Computed values

- L12 PtFe3: CHGNet 0.3.0 (machine-learned potential) lowest zone-centre optic mode frequency (negative when imaginary) -34.04 1/cm